First-principles data

a single Nb adatom on Al(100) was studied in transition-state theory on RPBE (remark: the same calculation in r2SCAN+rVV10 missed its lab check on barriers; the adatom is metastable, as it's lower once it enters or rearranges the surface; functionals disagree on its spin; the prefactor is assumed, and may be tenfold off), where its atomic exchange rate per path, adatom with surface atom, at 25 °C equals 2.4e+10 s⁻¹, its atomic exchange rate per path, adatom with surface atom, at 100 °C equals 9.1e+10 s⁻¹ and its atomic exchange rate per path, adatom with surface atom, at 250 °C equals 4.6e+11 s⁻¹. Within HSE06, O_i near the SiO$_2$/4H-SiC(1-100) interface (site in a-SiO$_2$ at 0.1 Å from interface no. 2, coordinated by 3 Si in the +2 state and by 2 Si in the -2 state) (remark: one site in one model; its rebonding leaves an atom further out short of a bond; its depth differs with its charge; this method missed its lab check) is found to have a position of the 0/-2 charge transition level relative to the valence-band maximum of 4H-SiC of 3.11 eV, a 0/-2 transition level below the CBM of 4H-SiC of 0.03 eV, a thermodynamic charge-state transition energy (0/-2) measured from the valence band top of amorphous SiO$_2$ of 5.60 eV and a trap depth below the conduction band of amorphous SiO$_2$, 0/-2 transition of 1.87 eV. An O atom (bonded to 2 In and 2 Ga; 2.64 Å from the defect) at an O vacancy (charge +2; the missing O was bonded to 3 Ga; nearest metals Ga at 1.8 Å, Ga at 2.1 Å, Ga at 2.8 Å, In at 3.1 Å and Ga at 3.5 Å) in a-InGaO (In:Ga = 1:2) was studied in r²SCAN (remark: such values missed their lab check; a learned potential made the glass), where its ¹⁷O quadrupolar coupling constant C_Q equals 2.21 MHz and its quadrupolar asymmetry parameter η$_Q$ equals 0.86. Within LAK on r2SCAN geometries, an O atom (bonded to 1 In and 2 Ga; 2.92 Å from the defect) at an O vacancy with one H 2.1 Å away (charge -1; as H on metal; the missing O was bonded to 1 In and 2 Ga; the metals nearest to the vacant site are Ga at 1.4 Å, In at 1.7 Å, Ga at 2.5 Å, Ga at 3.4 Å and Ga at 3.4 Å) in a-InGaO (In:Ga = 1:1) (remark: such values missed their lab check; a learned potential made the glass; the structure isn't a minimum in HSE06; metals trap two of the electrons, and in HSE06 such forms are almost never as stable as charge +1; the sign means little, as η is near 1) is found to have a ¹⁷O quadrupolar coupling constant C_Q of -3.47 MHz. Within optB86b-vdW on r2SCAN geometries, Os on Al's site in NiAl (Pm-3m) (rich limits set by the pure elements or spontaneous vacancies, ignoring other compounds) (remark: not checked against measurements) is found to have a dissolution energy of Os from bulk Os (Ni-rich) of 1.21 eV and a dissolution energy of Os from bulk Os (Al-rich) of 2.28 eV. Within r²SCAN, an O atom (bonded to 3 Ga; 3.29 Å from the defect) at an O vacancy holding one H (charge +1; as H on metal; the missing O was bonded to 1 In and 2 Ga; nearest metals Ga at 1.8 Å, In at 2.3 Å, Ga at 3.0 Å, Ga at 3.6 Å and Ga at 3.7 Å) in amorphous In-Ga oxide (In:Ga = 1:5) (remark: not checked against measurements; a learned potential made the glass; includes a lasting rearrangement of the glass; without the cell's charged background, about 0.2 eV higher per unit of positive charge; with the core hole its sign may differ) is found to have an initial-state O 1s binding energy relative to the average for oxygen in the defect-free film of 0.25 eV and an initial-state chemical shift of the O 1s XPS binding energy from the same atom's defect-free value of -0.05 eV. dissociation of adsorbed cyclo[C(CHCH)CHCHCHCH] into cyclo[C(CHC)CHCHCHCH]* and H* on Al/Ru-terminated RuAl(110) was studied in optB88-vdW//rev-vdW-DF2 (remark: not checked against measurements), where its ΔE$_{rxn}$ (species adsorbed separately) equals -0.02 eV. magnesium-doped germanium (Fd-3m) with a substitutional dopant concentration of 6.8×10²⁰ cm⁻³ (1.56 at.%) (neutral dopants arranged periodically, fixed undoped r2SCAN cell, without spin-orbit interaction, E$_c$ evaluated at L) was studied in LAK on r2SCAN geometries (remark: not checked against measurements), where its rigid-band E$_V$ − E$_F$ of the undoped host at the same hole density equals 0.486 eV and its density of states at E$_F$ with the host bands unperturbed and E$_F$ shifted to give the same hole concentration equals 4.9e+21 per eV per cm³.